Calculated properties

[RPBE on r²SCAN geometries] Hf (hafnium) (P6_3/mmc), iron interstitial migration (remark: not checked against measurements): transition-state solution energy of Fe, highest saddle, vs. elemental bulk Fe = 1.74 eV
[optB86b-vdW on r²SCAN geometries] WSi2 (tungsten disilicide) (I4/mmm), gallium interstitial migration (remark: not checked against measurements; may not be converged with the cell's size; a lower, disordered structure isn't counted): transition-state solution energy of Ga, highest saddle, vs. elemental bulk Ga = 6.59 eV
[r2SCAN] HfB2 (P6/mmm), Mg migration by the interstitial mechanism (remark: not checked against measurements; may not be converged with the cell's size): transition-state solution energy of Mg, highest saddle, vs. elemental bulk Mg = 13.91 eV